DFT results

## Bi₂O₂Se (100) [C2/c, monoclinic], 8.3-Å-thick slab
DFT (PBEsol) results
electron affinity (EA): 2.83 eV

## RbPbTlBr₆ (11-20) [P312, trigonal], 11.3-Å-thick slab
mBEEF results
electron affinity (EA): 5.28 eV

## SiTe [C2], sheet, 3 layers
r2SCAN+rVV10 results
electron affinity (EA): 3.68 eV

## In₂AlN₃ (100) [I-4m2, tetragonal], 6.7-Å-thick slab
DFT (PBEsol) results
electron affinity (EA): 4.63 eV

## BeZnTe₂ (010) [Pmc2₁, orthorhombic], 7.1-Å-thick slab
mTASK results
electron affinity (EA): 2.12 eV

## ScAlN₂, slab cut parallel to the (001) plane, approx. thickness: 8 Å, orientation: {100} (parent cubic basis)
hybrid DFT (HSE06) results
electron affinity (EA): 1.65 eV

## TiCl₃ [C2/c, monoclinic], two-dimensional structure, 1 ML
HSE06+D3(BJ) results
remark: doubtful: this k-mesh is coarse for a metal
electron affinity (EA): 4.47 eV

## Si [P21/m], (110) surface, 9.7 Å film, hydrogen-capped
HISS results
electron affinity (EA): 3.37 eV

## Mg₂C₃ (001) [Pnnm, orthorhombic], 7.4-Å-thick slab
DFT (PBEsol) results
electron affinity (EA): 2.65 eV

## CdSnS₂ (10-10) [P6₃mc, hexagonal], 14.1-Å-thick slab
hybrid DFT (HSE06) results
remark: doubtful: the cells may differ in a second way, such as a distortion that only some of them made, so their differences needn't come from the stated change
electron affinity (EA): 3.56 eV

## Ga₄NP₃ (11-20) [P3m1, trigonal], 7.4-Å-thick slab
DFT (r2SCAN) results
electron affinity (EA): 3.90 eV

## CdCl₂ [R-3m, rhombohedral], two-dimensional structure, 5-layer stack
HSE06@PBE results
electron affinity (EA): 3.97 eV

## Sb₂SeTe₂ [P2/m, monoclinic], two-dimensional structure, 2-layer stack
rVV10 results
electron affinity (EA): 4.84 eV

## SrMnZrN₃ (010) [P2₁/m, monoclinic], 9.9-Å-thick slab
hybrid DFT (HSE06) results
remark: doubtful
electron affinity (EA): 2.45 eV

## MgCd₂Cl₆ [C2/m, monoclinic], two-dimensional structure, 1 ML
TASK results
electron affinity (EA): 2.50 eV

## In₄Se₃S, two-dimensional structure
DFT (r2SCAN) results
remark: doubtful
electron affinity (EA): 4.34 eV

## In3BAs2Sb2 [Cm], (010) surface, 6.3 Å film
DFT (PBEsol) results
electron affinity (EA): 4.71 eV

## Ga₂Al₂NP₃ (11-20) [R3m, rhombohedral], 7.3-Å-thick slab
hybrid DFT (HSE06) results
electron affinity (EA): 3.66 eV

## Ga₂SSe₂ (010) [Cm, monoclinic], 7.5-Å-thick slab
HSE12s results
electron affinity (EA): 3.60 eV

## La2AsSb [P63/mmc], (11-20) surface, 8.8 Å film
HISS results
remark: doubtful: this k-mesh is coarse for a metal
electron affinity (EA): 3.15 eV

## K₂HfH₆ (10-10) [P-62m, hexagonal], 5.4-Å-thick slab
DFT (PBEsol) results
electron affinity (EA): 0.70 eV

## AlCl3 [R-3], sheet, 3 layers
r2SCAN+D3(BJ) results
electron affinity (EA): 2.12 eV

## CaPdBN [P4/nmm], (100) surface, 9.3 Å film
DFT (LDA) results
electron affinity (EA): 3.43 eV

## Pb₂CdO₂I₂, nitrogen substituting for oxygen (N(O)) in a sheet, 1 out of 10
DFT (r2SCAN) results
electron affinity (EA): 5.05 eV